formula; space group; method; average of the 6 shortest interatomic distances from the Sb site [Å]
Bi4Sb3Se; Pm; PBEsol; 3.136